According to r2SCAN meta-GGA, Be migration by the vacancy mechanism in Ti3SiC2 (P63/mmc) (on Si's site, paired with a vacancy of Si) (remark: this method missed its lab check; diffusion in real samples may be far faster) has an activation energy of diffusion with equilibrium vacancies, referenced to bulk Si of 2.83 eV.
At the r2SCAN+rVV10//rev-vdW-DF2 level, the loss of one H atom from adsorbed HCOOH to the Ir(111) surface, leaving HCOO* and H*, at a CH$_2$CHCH$_2$ precoverage of 2.9 per nm² (surface cell area 1.03 nm²) (remark: the same calculation in rev-vdW-DF2 missed its lab check on clean surfaces' barriers; any barrier to entering the layer is left out) shows a transition-state energy relative to the gas-phase reactant of -0.73 eV.
At the r2SCAN with semicore states level, a Ga atom (bonded to 4 O at 1.84 to 1.87 Å) (the lower in coupling of 2 such) in amorphous In-Ga-Zn oxide (In:Ga:Zn = 2:3:1) (defect-free, quenched sample 5) (remark: such values missed their lab check; a learned potential made the glass) shows a quadrupole interaction constant C_Q of the ⁷¹Ga nucleus of -13.6 MHz.
According to PW6B95-D3(BJ)//ωB97X-D3(BJ), the gas-phase ligand exchange Cu(P(CH3)3)(acac) + Si2H6 → CuH(P(CH3)3) + CH3C(O)CHC(CH3)OSiH2SiH3 (acac: acetylacetonate) (remark: not checked against measurements) has an enthalpy of reaction at 298 K of 85.5 kJ/mol.
At the ωB97M-V//ωB97X-D3(BJ) level, the gas-phase dissociation Co(CO)(NO)(NCMe)⁻ (rearranged) → Co(CO)(NCMe)⁻ (rearranged) + NO (NCMe: acetonitrile) (remark: not checked against measurements; the double hybrid and the other functionals disagree; the ion may have a lower form; spin-contaminated; a ground state's spin is unsure) shows a ΔE$_{diss}$(0 K) of 1.93 eV.
According to harmonic transition-state theory on r2SCAN+rVV10//rev-vdW-DF2, the reaction AlCl3* → AlCl2* + Cl* on Al-terminated γ-TiAl(110) precovered with 6.6 I per nm² (surface cell area 1.37 nm²) (remark: the same calculation in rev-vdW-DF2 missed its lab check on clean surfaces' barriers; the barrier may be far too high, as the path may not begin at the reactant's lowest pose; the surface itself rearranges; may include a further rebuilding of the surface; any barrier to entering the layer is left out; the slab's lower magnetic state isn't used; may be too fast, as any rise to the separated fragments isn't counted) has a log₁₀ of the reaction probability per gas-surface collision at 300 °C, without blocking by the layer of -5.6.
According to r2SCAN+rVV10, α-PbO$_2$-structured TiO$_2$ with 1 Ti replaced by Y and 1 O replaced by Cl in a cell of 16 formula units (lowest-energy config. found, stress σ = 0, s.g. P1) (remark: not checked against measurements; the α-PbO2-type cell is partly reconstructed; the α-PbO2-type cell's phonons weren't tested) has an average Ti bond length of 1.929 Å, an ECN of Ti of 5.1, an average Y bond length of 2.250 Å and an ECN of Y of 6.
At the r2SCAN meta-GGA level, an O atom (bonded to 3 Ga; 3.44 Å from the defect) at an O vacancy (charge +2; the missing O was bonded to 3 Ga; nearest metals Ga at 1.9 Å, Ga at 2.4 Å, Ga at 2.7 Å, Ga at 3.0 Å and Ga at 3.2 Å) in am-Ga$_2$O$_3$ (remark: such values missed their lab check; a learned potential made the glass) shows a C_Q(¹⁷O) of 6.03 MHz and an EFG asymmetry parameter η of 0.53.
According to r2SCAN-D4/SMD//B3LYP-D4, Si–N bond cleavage in SiF$_3$-N(CH$_3$)$_2$ (a cluster model of SiCN) by HF in aqueous solution (plus 3 explicit H2O, etchant conc. 1 M, proceeding associatively) (remark: this method missed its lab check; in ωB97M-V/SMD it lies below a neighboring minimum, so is no barrier from that side) has a TS2 free energy vs. free reactants (2 H transfers, 25 °C) of -2.5 kJ/mol.
According to r2SCAN meta-GGA, Zn on In's site in bixbyite In2O3 (Ia-3) (C2-symmetric In site, neutral, 1 unpaired electron) has a radial distance R of the 2 nearest O atoms from Zn of 2.03 Å, a d(Zn–O) for the 3rd–4th nearest O atoms of 2.16 Å and a d(Zn–O) for the 5th–6th nearest O atoms of 2.22 Å.
At the harmonic transition-state theory on rev-vdW-DF2 level, RuH(PF$_3$)$_4$* dissociation to Ru(PF$_3$)$_4$* + H* on the RuAl(110) surface exposing both Al and Ru (remark: this method missed its lab check on barriers; the barrier may be too low, as DFT didn't follow the whole path) shows a log10 of the forward rate constant in s⁻¹ at 200 °C of 10.6, a log10 of the forward rate constant in s⁻¹ at 300 °C of 11.0, a log10 of the forward rate constant in s⁻¹ at 400 °C of 11.3 and a log10 k$_b$ (s⁻¹ per site, unit coverages) at 300 °C of 6.9.
According to r2SCAN meta-GGA, the C-O pair (interstitial C and interstitial O) in W (Im-3m) (108-site supercell, 2.24 Å apart, sharing 1 host neighbour, C beside 4 W, O beside 4 W) (remark: not checked against measurements; the interaction reaches far, so further shells and periodic images may matter) has a binding energy of the complex (positive if association is favoured) of -0.661 eV.
At the HSE06 hybrid DFT level, a Si vacancy near the interface of SiO2 on the polar faces of 4H-SiC (model 4) (6.4 Å into the 4H-SiC from interface 2, the C face, (000-1), of 4H-SiC against SiO2, at a site bonded to 4 C) (remark: one site in one model; the defect moves or rebonds away from this site; this method missed its lab check) shows an ε$_{vert}$(+2 → +1) − E$_{VBM}$ of 4H-SiC of 1.60 eV, a lattice relaxation energy following the vertical +2 → +1 transition of 0.36 eV, an ε$_{vert}$(+1 → +2) − E$_{VBM}$ of 4H-SiC of 0.86 eV, a lattice relaxation energy following the vertical +1 → +2 transition of 0.38 eV and a configuration-coordinate difference ΔQ between the +2 and +1 charge states of 0.8 amu^½ Å.
According to binary-encounter-Bethe (BEB) theory on G0W0 levels//ωB97X-D3(BJ), gaseous Co(OMe) (name: methoxocobalt) (remark: not checked against measurements; a ground state's spin is unsure; spin-contaminated) has a total ionisation cross section σ$_{ion}$ for 8 eV electrons of 0.0418 Å², a total ionisation cross section σ$_{ion}$ for 10 eV electrons of 0.327 Å², a total ionisation cross section σ$_{ion}$ for 12 eV electrons of 0.900 Å², a total ionisation cross section σ$_{ion}$ for 15 eV electrons of 1.86 Å², a total ionisation cross section σ$_{ion}$ for 20 eV electrons of 3.68 Å² and a total ionisation cross section σ$_{ion}$ for 30 eV electrons of 6.23 Å².
According to HSE06 hybrid DFT, Cu$_{Zn}$-Li$_{Zn}$ in zinc(II) oxide (charge 0, spin 1, about Cs symmetry, nucleus: Zn with 4 O at 1.95 to 2.04 Å, 3.23 Å from the atom with the most spin, mean of 2 alike) (remark: the isotropic part lacks core polarization) has a ⁶⁷Zn isotropic hyperfine interaction A$_{iso}$ of -3.44 MHz and a ⁶⁷Zn dipolar hyperfine coupling T (A∥ = a$_{iso}$ + 2T) of -0.48 MHz.
At the ωB97X-D3(BJ) level, the gas-phase reaction of RhCl3 with CH3CH2I giving the oxidative-addition product Rh(C2H5)Cl3I (remark: a ground state's spin is unsure; a species has a lower, rearranged form) shows an entropy of reaction at 298 K and 1 bar of -160.9 J/(mol K) and a ZPE contribution to the enthalpy of reaction of 3.2 kJ/mol.
According to ωB97M-V/SMD//B3LYP-D4, the aqueous oxidation of the Ge-H bond of Ge(SiH3)3-H (a cluster model of SiGe) by H2O2 with HCl (3 further explicit waters, etchant at 1 mol/L, its parts already together, one-step oxidation) (remark: this method missed its lab check) has an electronic energy of the reactant complex relative to the isolated reactants of -19.1 kJ/mol, an electronic energy of the transition state relative to the separated reactants (Ge-O forms, H-O forms, Ge-H breaks, O-O breaks and H transfer) of 81.9 kJ/mol and an electronic energy of the exit-channel complex relative to the separated-reactant asymptote of -417.7 kJ/mol.
At the HISS level, Se on C's site in C (Fd-3m) (net spin 0 μB at charge +2 and 1 μB at charge +1) (remark: such values missed their lab check) shows a luminescence band width at 0 K for capture of a hole by the defect with charge +1 of 0.42 eV.
According to DD-r2SCAN, Mg$_{Al}$-Va$_{Al}$ in aluminum nitride (total magnetic moment 2 μB for q = +2 and 1 μB for q = +1, metastable configuration at q = +1) (remark: the same atoms are lower as another defect; one charge is never the lowest (negative U)) has a transition level ε(2+/+) measured from the VBM of 1.40 eV and a transition level ε(2+/+) measured down from the CBM of 5.24 eV.
At the r2SCAN+rVV10 level, the band of the antisymmetric deformation of CH3 bonded to three Mo (mixed with the umbrella of CH3 bonded to three Mo; the lower in wavenumber of 2 such; one mode per cell) at the reacting site after the step AlMe2(OiPr) → AlMe(OiPr)* + Me* on Mo(110) (clean) (cell area 1.1 nm²) (remark: not checked against measurements; the product may have lower forms) shows an I$_{IR}$ per cell (E ⊥ surface) of 2.2 km/mol.
According to ωB97M-V/SMD//B3LYP-D4, the aqueous reaction H2O2 + Si(OH)3(Ge(SiH3)3) → H2O + Si(OH)3(OGe(SiH3)3) (undissociated molecules at 1 mol/L in pure water, no explicit solvent) (remark: checked against only a few measurements) has a Gibbs free energy change for the reaction at 25 °C of -440.0 kJ/mol and an E$_{el}$(products) − E$_{el}$(reactants) of -458.5 kJ/mol.
At the LAK on r2SCAN geometries level, an O atom (bonded to 3 In and 1 Zn at 2.15 to 2.20 Å) in amorphous In-Zn oxide (In:Zn = 1:1) (defect-free, quenched sample 6) (remark: such values missed their lab check; a learned potential made the glass; the sign means little, as η is near 1) shows a C_Q(¹⁷O) of -3.40 MHz.
According to PBEsol (partly with r2SCAN force constants) + T-matrix and Boltzmann transport, Zn$_{i}$ in indium(III) arsenide (1×10²⁰ cm⁻³ of defects in the +2 charge state, neglecting phonon-carrier scattering) (remark: the same calculation in r2SCAN missed its lab check on dopants that give free carriers; the defect's scattering is probably a little low; the host's gap nearly or wholly closes in this functional) has a κ$_{ph}$ at 300 K for a 20 nm phonon-boundary scattering length of 2.40 W/(m K), a κ$_{ph}$ at 300 K for a 100 nm phonon-boundary scattering length of 4.44 W/(m K) and a κ$_{ph}$ at 300 K for a 1000 nm phonon-boundary scattering length of 8.09 W/(m K).
At the G0W0@ωB97X-D3(BJ)//ωB97X-D3(BJ) level, gaseous SiCl2(NHMe2) (name: dichloro(dimethylamine)silicon) shows an ionisation energy of occupied level 7, counted from the highest, degenerate levels grouped of 12.8 eV, an ionisation energy of occupied level 8, counted from the highest, degenerate levels grouped of 14.7 eV, an ionisation energy of occupied level 9, counted from the highest, degenerate levels grouped of 15.4 eV, an ionisation energy of occupied level 10, counted from the highest, degenerate levels grouped of 15.6 eV, an ionisation energy of occupied level 11, counted from the highest, degenerate levels grouped of 16.7 eV and an ionisation energy of occupied level 12, counted from the highest, degenerate levels grouped of 17.8 eV.